Within r2SCAN meta-GGA, Cu3Al4ZrO12 (Im-3) is found to have a mass per unit volume of 5.46 g/cm³, a formation energy ΔEcp relative to the most competing phases of 62 meV per atom, an atomisation energy per atom of 5.68 eV/atom and a density of states at the Fermi level of 0.65 per eV per atom.
Within r2SCAN meta-GGA, cubic Sc-Mn-Be compound ScMnBe4 (No. 216) (spin-paired calculation) is found to have a shear modulus of 84 GPa and a Young's modulus E of 208 GPa.